First-principles data

1. tetragonal Rh₂CoSb: r²SCAN+rVV10 density 11.14 g/cm³, energy above competing phases 32 meV/atom, cohesive energy 5.11 eV/atom, states at Fermi level 0.29 per eV per atom
2. Zn2Fe3O8 (R-3m): r²SCAN+U density 5.03 g/cm³, energy above competing phases 159 meV/atom
3. TlBiF₆ (Pmn2₁): r2SCAN density 8.31 g/cm³, energy above competing phases -9 meV/atom, cohesive energy 3.52 eV/atom
4. KLaSiS₄ (P2₁): r²SCAN+rVV10 density 3.12 g/cm³, energy above competing phases -41 meV/atom, cohesive energy 4.89 eV/atom [observed: KLaSiS4 (monoclinic): density = 3.127 g/cm³ (single crystal, from X-ray cell)]
5. RbAgNi2F6 (R32): r2SCAN density 5.53 g/cm³, energy above competing phases 16 meV/atom, cohesive energy 4.03 eV/atom
6. LiAl(CN2)2 (C2/m): r2SCAN density 2.42 g/cm³, energy above competing phases 34 meV/atom, cohesive energy 5.56 eV/atom
7. RbNaCu₂O₄ (Pmmn): r²SCAN+rVV10 density 4.05 g/cm³, energy above competing phases 36 meV/atom, cohesive energy 3.84 eV/atom
8. ScHfFe₄ (F4̄3m): r2SCAN density 8.54 g/cm³, energy above competing phases -4 meV/atom, cohesive energy 5.06 eV/atom, states at Fermi level 0.35 per eV per atom
9. Ca₆N (P3̄m1): r²SCAN+rVV10 density 1.80 g/cm³, energy above competing phases 32 meV/atom, cohesive energy 2.95 eV/atom, states at Fermi level 0.52 per eV per atom
10. TaOF₃ (Cmcm): PBE density 5.40 g/cm³, energy above competing phases -23 meV/atom, cohesive energy 6.12 eV/atom
11. Ag₂Te₂S₅ (P2), no spin: PBE density 3.76 g/cm³, cohesive energy 2.75 eV/atom
12. Rb3CrO4F (I4/mcm): r2SCAN density 3.85 g/cm³, energy above competing phases -5 meV/atom, cohesive energy 4.31 eV/atom
13. RbGdRu₄P₄ (P4/mmm): r2SCAN density 6.83 g/cm³, energy above competing phases -2 meV/atom, cohesive energy 5.28 eV/atom, states at Fermi level 0.35 per eV per atom
14. Sn₂SeS₃ (Pm): r²SCAN+rVV10 density 4.77 g/cm³, energy above competing phases 7 meV/atom, cohesive energy 3.64 eV/atom
15. Rb2KFeF6 (Fm-3m): r²SCAN+U density 3.61 g/cm³, energy above competing phases -25 meV/atom
16. ScTc₃C (Pm3̄m): r2SCAN density 8.30 g/cm³, energy above competing phases 212 meV/atom, cohesive energy 6.20 eV/atom, states at Fermi level 0.62 per eV per atom